crystal, space group, case, theory, remark, result, observed
Fe3PdC, Pm-3m, -, r2SCAN meta-GGA, -, total magnetic moment per atom 1.75 μB/atom, -
NaLiTiF6, P312, -, WC, -, volume per atom 11.7 Å³/atom, -
Mg2GeO4, Fd-3m, uniaxial [001] strain of +2.4%, r2SCAN meta-GGA, -, ρ 4.348 g/cm3; avg. NN distance r_NN 1.865 angstrom; shortest Mg–neighbor distance in the first coordination shell 2.053 angstrom; maximum first-shell bond length around magnesium 2.100 angstrom; average transverse strain -0.645 %, "unstrained Mg2GeO4 (spinel, Fd-3m): density = 4.38 g/cm³"
Rb2SeCl4IBr, I4mm, +2.25% [100]/[001] shear strain, DD-r2SCANH, -, calculated band gap 3.11 eV, -
Zr3S2Se4, P3m1, keeping the Ti3S2Se4 lattice, rVV10, without LO-TO splitting, highest-frequency Γ mode without LO–TO splitting 350 1/cm, -
ordered Ba2In0.5Ga2.5Si, Imm2, -, HSE12s, -, volume per atom 29.1 Å³/atom, -
ordered ZnS0.25Se0.25Te0.5, P-42m, -, PBEsol+D3, -, calculated lowest direct band-gap energy E_dir 1.119 eV, -
cubic BaMoO3, -, uniaxial [001] strain of +1%, PET-OMat-S (machine-learned potential), -, minimum optical phonon frequency ω_min at the Γ point (imaginary modes negative) 125.3 1/cm, -